Calculated properties

- monoclinic ZrO₂ [#14], Se-on-O substitution, charge -1, spin 1/2, on the O site with 3 Zr at a mean 2.09 Å, about C1 symmetry, nucleus: Se with 4 Zr at 2.48 to 2.96 Å and 3 O at 2.68 to 2.79 Å, part of the defect, 2.49 Å from the atom with the most spin: HSE06 hybrid DFT (remark: the isotropic part lacks core polarization; in a test radical the isotropic part was over 25% off the all-electron value) A_iso(⁷⁷Se) -22.8 MHz, anisotropic ⁷⁷Se hyperfine coupling constant b (A∥ = a + 2b) -1.61 MHz
- Si-I, Cl–Se complex (Clᵢ–Se_Si), charge 0, spin 1/2, about Cs symmetry, nucleus: Se with 3 Si at 2.41 to 2.47 Å and 1 Cl at 2.69 Å, part of the defect, 2.46 Å from the atom with the most spin: DD-PBE0 on HSE06 geometries (remark: probably depends on the cell's size; sensitive to the k-mesh; the isotropic part lacks core polarization) A_iso(⁷⁷Se) 365 MHz, anisotropic ⁷⁷Se hyperfine coupling constant b (A∥ = a + 2b) 23.6 MHz